r2SCAN gives the 3d core orbital of selenium in Zn3CdSe4 (P-43m, #215) (reference: 2H-NbSe2, in space group 194) a binding energy relative to the valence band maximum of 53.33 eV, a ΔBE of 0.23 eV, an initial-state CLS of -0.50 eV and a final-state screening contribution to the chemical shift of 0.73 eV.
r2SCAN predicts that the Cr 2p core level of Cr2O3 (R-3c) (reference: chromium, in space group 229) has a binding energy relative to the valence band maximum of 574.66 eV, a ΔBE of 0.40 eV, an initial-state CLS of -1.32 eV and a final-state screening contribution to the chemical shift of 1.72 eV.
r2SCAN predicts that the Ge 3d core level of pyrochlore Y2Ge2O7 (Fd-3m) (reference: germanium, in space group 227) has a binding energy relative to the valence band maximum of 28.56 eV, a ΔBE of -0.80 eV, an initial-state CLS of -1.69 eV and a final-state screening contribution to the chemical shift of 0.89 eV.
HSE06 gives the 3d5/2 core orbital of barium in AgBaSeF (P4/nmm, #129) a binding energy relative to the valence band maximum of 775.42 eV.
HSE06 predicts that the 2p3/2 core orbital of silicon in strontium feldspar (SrAl2Si2O8) has a binding energy relative to the valence band maximum of 98.39 eV.
HSE06 gives the 2p3/2 core orbital of magnesium in γ-magnesium dihydride a binding energy relative to the valence band maximum of 48.20 eV.
r2SCAN gives the 3d core orbital of strontium in K2NiF4-type distrontium titanate (reference: strontium, in space group 225) a binding energy relative to the valence band maximum of 131.12 eV, a ΔBE of -3.08 eV, an initial-state CLS of -4.63 eV and a final-state screening contribution to the chemical shift of 1.55 eV.
r2SCAN predicts that the 4f core orbital of gold in digold sulfide (Pn-3m, #224) (reference: gold, in space group 225) has a binding energy relative to the valence band maximum of 83.28 eV, a ΔBE of -0.72 eV, an initial-state CLS of -1.62 eV and a final-state screening contribution to the chemical shift of 0.91 eV.
r2SCAN predicts that the Sn 3d core level of Sn3GeO8 (Immm) (reference: white tin, in space group 141) has a binding energy relative to the valence band maximum of 484.73 eV, a ΔBE of -0.17 eV, an initial-state CLS of -2.01 eV and a final-state screening contribution to the chemical shift of 1.84 eV.
r2SCAN predicts that the 2p core orbital of calcium in double perovskite TiCa2SiO6 (reference: calcium, in space group 225) has a binding energy relative to the valence band maximum of 345.10 eV, a ΔBE of -1.10 eV, an initial-state CLS of -3.47 eV and a final-state screening contribution to the chemical shift of 2.38 eV.
HSE06 gives the 3d5/2 core orbital of tin in Sn3Ba2O8 (C2/m, #12) a binding energy relative to the valence band maximum of 480.99 eV.
HSE06 gives the 1s core orbital of boron in thallium(I) metaborate (P4_1, #76) a binding energy relative to the valence band maximum of 188.90 eV.
HSE06 predicts that the 1s core orbital of oxygen in hexagonal barium aluminum oxide (P6_3, #173) has a binding energy relative to the valence band maximum of 526.75 eV.
HSE06 predicts that the 2p3/2 core orbital of copper in Ga2Cu2SeS3 (C2, #5) has a binding energy relative to the valence band maximum of 929.57 eV.
HSE06 gives the 3d5/2 core orbital of tin in SnZrO3 (R-3, #148) a binding energy relative to the valence band maximum of 482.93 eV.
HSE06 gives the 2p3/2 core orbital of magnesium in cubic dimagnesium germanide a binding energy relative to the valence band maximum of 50.16 eV.
r2SCAN predicts that the 2p core orbital of phosphorus in CuV3P6O24 (R3, #146) (reference: CoP, in space group 62) has a binding energy relative to the valence band maximum of 130.51 eV, a ΔBE of 1.01 eV, an initial-state CLS of -0.91 eV and a final-state screening contribution to the chemical shift of 1.92 eV.
HSE06 gives the Al 2p3/2 core level of GaAlP2 (R3m) a binding energy relative to the valence band maximum of 72.44 eV.
r2SCAN predicts that the Sr 3d core level of Sr3AlAs3 (Cmce) (reference: strontium, in space group 225) has a binding energy relative to the valence band maximum of 133.01 eV, a ΔBE of -1.19 eV, an initial-state CLS of -1.93 eV and a final-state screening contribution to the chemical shift of 0.74 eV.
r2SCAN gives the 1s core orbital of oxygen in NbTa3Li4O12 (R3, #146) (reference: IrO2, in space group 136) a binding energy relative to the valence band maximum of 527.64 eV, a ΔBE of -2.36 eV, an initial-state CLS of -3.86 eV and a final-state screening contribution to the chemical shift of 1.50 eV.
r2SCAN predicts that the 2p core orbital of aluminum in WAl2O6 (P4_2/mnm, #136) (reference: aluminium, in space group 225) has a binding energy relative to the valence band maximum of 72.52 eV, a ΔBE of -0.18 eV, an initial-state CLS of -2.26 eV and a final-state screening contribution to the chemical shift of 2.08 eV.
HSE06 gives the 1s core orbital of oxygen in strontium oxyorthosilicate (P4/ncc, #130) a binding energy relative to the valence band maximum of 527.31 eV.
r2SCAN predicts that the In 3d core level of chalcopyrite AgInSe2 (I-42d) (reference: indium, in space group 139) has a binding energy relative to the valence band maximum of 444.36 eV, a ΔBE of 0.46 eV, an initial-state CLS of -0.27 eV and a final-state screening contribution to the chemical shift of 0.73 eV.
r2SCAN gives the 3d core orbital of selenium in Cd4Te3Se (P-43m, #215) (reference: 2H-NbSe2, in space group 194) a binding energy relative to the valence band maximum of 53.38 eV, a ΔBE of 0.28 eV, an initial-state CLS of -0.24 eV and a final-state screening contribution to the chemical shift of 0.52 eV.